crystal & space group & system & method & result \\
\hline
CoGePd₅Si₂ & Amm2, No. 38 & - & GGA-PBEsol & unit-cell parameter a 3.580 Å; b 11.11 Å; length of lattice vector c 6.201 Å; theoretical density 9.690 g/cm³; mean nearest-neighbor separation 2.381 Å \\
Pt₂S₂SeTe & C2/m, No. 12 & - & r2SCAN+D3(BJ) & unit-cell parameter a 12.59 Å; b 3.695 Å; length of lattice vector c 12.75 Å; theoretical density 8.400 g/cm³; mean nearest-neighbor separation 2.449 Å; conventional unit-cell parameter β 118.2 ° \\
Hf₃Te₄ & R3̄m, No. 166 & (0001) biaxial strain, ε = +0.75% & PBE+D3(BJ) & unit-cell parameter a 3.770 Å; length of lattice vector c 46.33 Å; theoretical density 9.134 g/cm³; mean nearest-neighbor separation 2.842 Å; smallest first-neighbour distance of hafnium 2.835 Å; maximum first-shell Hf–neighbour separation r_max 3.190 Å \\
FIn₂Sb & P6̄m2, No. 187 & pressurized to 1 GPa & rev-vdW-DF2 & unit-cell parameter a 3.277 Å; length of lattice vector c 20.50 Å; theoretical density 6.450 g/cm³; mean nearest-neighbor separation 2.837 Å; smallest first-neighbour distance of indium 2.407 Å; maximum first-shell In–neighbour separation r_max 3.278 Å \\